DFT results

Formula	Space group	Case	Method	Remark	Result	experiment
SrCaTi2N4	P4mm	P substituting for N (site 3 of 3), 1 in 16	r2SCAN meta-GGA	-	lattice constant c 7.631 Å; mean distance from the doped site to its 4 nearest neighbours 2.358 Å; change in volume per atom 3.875 %	-
CdI2-type hafnium disulfide	-	Ge substitutional on S (Ge(S)), dopant: Ge, 5.56%	r2SCAN+D3(BJ)	doubtful	lattice constant c 5.823 Å; change in volume per atom -1.104 %	-
chalcopyrite copper aluminum ditelluride	-	Ge substitutional on Te (Ge(Te)), dopant: Ge, 25%	r2SCAN meta-GGA	-	lattice constant c 11.13 Å; mean distance from the doped site to its 4 nearest neighbours 2.419 Å; change in volume per atom -9.257 %	-
NaBC	P6_3/mmc	Si substitutional on B (Si(B)), 1 out of 18	r2SCAN meta-GGA	doubtful	lattice constant c 8.460 Å; change in volume per atom 3.338 %	-
silver mercury iodide (Ag2HgI4)	P-42m	Cd substitutional on Hg (Cd(Hg)), dopant: Cd, 25%	HSE06 hybrid DFT	-	lattice constant c 6.379 Å; mean distance from the doped site to its 4 nearest neighbours 2.822 Å	-
La5Rh2Bi	Fmmm	Pb substitutional on Bi (Pb(Bi)), 1 out of 4	r2SCAN meta-GGA	-	lattice constant c 14.09 Å; mean distance from the doped site to its 10 nearest neighbours 3.487 Å; change in volume per atom -0.088 %	-
beta-cristobalite silica	I-42d	-	HSE06 hybrid DFT	-	lattice constant c 7.334 Å; density 2.147 g/cm³; mean distance to the nearest neighbour 1.609 Å; mean distance from Si to its 4 nearest neighbours 1.609 Å	a = 5.07, c = 7.17 Å (β-cristobalite); SiO2 (amorphous, fused quartz): density = 2200 kg/m³ (298 K)
Ba2LaRuO6	R-3	Se substitutional on O (Se(O)), 1 out of 18	HSE06 hybrid DFT	not the ground state	lattice constant c 15.03 Å; mean distance from the doped site to its nearest neighbour 2.472 Å; change in volume per atom 5.696 %	-